{"formula": "AgBi3O6", "sg": "P2/m", "xc": "MACE-MPA-0 (machine-learned potential)", "cell volume per atom [Å³/atom]": 16.0}
{"formula": "TiSTe", "sg": "P-6m2", "case": "at 4.5 GPa", "xc": "r2SCAN+D3(BJ)", "calculated electronic band gap [eV]": 0.00}
{"formula": "cubic YRu", "sg": "Pm3̄m, cubic", "xc": "DFT-PBEsol", "Debye temperature ΘD from the average sound velocity [K]": 308.2}
{"formula": "Ti3AlB", "sg": "Pm-3m", "xc": "LAK", "mean density of states in a window of roughly ±0.2 eV centred on EF [states/eV per atom]": 0.543}
{"formula": "tetragonal BeCN₂", "sg": "I4̄2d, tetragonal", "case": "external pressure of 12 GPa", "xc": "DFT (r2SCAN)", "remark": "without LO-TO splitting", "highest Γ-point phonon frequency [cm^-1]": 2258}
{"formula": "orthorhombic V₃C₂N", "sg": "Immm, orthorhombic", "case": "under biaxial strain of +0.5% in the (001) plane", "xc": "GFN1-xTB (tight binding)", "cell volume per atom [Å³/atom]": 8.7}
{"formula": "cubic Pt₇Ni", "sg": "Fm3̄m, cubic", "case": "under biaxial strain of +2% in the (001) plane", "xc": "DFT (r2SCAN)", "lowest zone-center optical phonon frequency (negative if imaginary) [cm^-1]": 71.36}
{"formula": "Nb2RhNiCu2Al2", "sg": "P-4m2", "xc": "PET-OMat-S (machine-learned potential)", "polycrystalline shear modulus in the Voigt-Reuss-Hill approximation [GPa]": 41.55, "VRH-averaged elastic modulus E [GPa]": 115.3, "C11 [GPa]": 245.3, "C12 [GPa]": 106.2, "C13 [GPa]": 160.3, "C33 [GPa]": 196.8}
{"formula": "CuZnHgBS4", "sg": "I-4", "xc": "HSEsol", "harmonic mean of the directional hole effective masses [m_0]": 1.412, "polycrystalline shear modulus in the Voigt-Reuss-Hill approximation [GPa]": 41.13, "VRH-averaged elastic modulus E [GPa]": 107.7, "C11 [GPa]": 137.1, "C12 [GPa]": 80.02, "C13 [GPa]": 75.20}
{"formula": "SrCaZrPbO6", "sg": "R3", "xc": "WC", "remark": "doubtful: it includes the strain energy of another functional's geometry", "E_form [eV per atom]": -2.59}
{"formula": "chalcopyrite CuAlSe₂", "sg": "I4̄2d, tetragonal", "case": "[110] axis strained by +2.25%, remaining dimensions unchanged", "xc": "hybrid DFT (HSE06)", "calculated smallest direct gap [eV]": 2.176, "total energy per atom referenced to zero strain [meV per atom]": 3.740, "uniaxial normal stress (compression negative) [GPa]": 2.378, "experiment": "unstrained CuAlSe2 (chalcopyrite, I-42d): band gap 2.71 eV"}
{"formula": "zinc blende CdSe", "case": "under biaxial strain of +1.5% in the (111) plane", "xc": "DFT (LDA)", "total energy per atom referenced to zero strain [meV per atom]": 3.308, "mean in-plane stress σ∥ (positive = tensile) [GPa]": 1.390}